DFT results

GdTl$_3$I$_6$ (C2) by r²SCAN+U ΔSCF, scaled to measurement => estimated lowest 4f→5d absorption energy of Ce³⁺ 3.20 eV